First-principles data

According to r2SCAN, Sc6Ir2B [C2/m] has a volume of 20 A^3/atom.
According to r2SCAN+rVV10, AuInS2 [I-42m] has a magnetic moment of 0.0 μB per atom.